When the band of the Si-O stretch of OH bonded to Si (mixed with the motion of the slab's own bonds; bend of OH bonded to Si; the higher in wavenumber of 2 such; 3 modes per cell) at the reacting site before the step O-SiMe3* + [AlMe2(OiPr)]2 → O-Al2Me3(OiPr)2* + SiMe4 (earlier: SiMe3(NMe2) binds at O-H and loses NMe2 as HNMe2) on α-cristobalite SiO2(101) with 4.9 single silanols per nm² (1.6 nm² cell) is calculated with DFT (PBEsol) (remark: not checked against measurements), the infrared intensity I⊥ (per cell, field perpendicular to the surface plane) is 10 km/mol.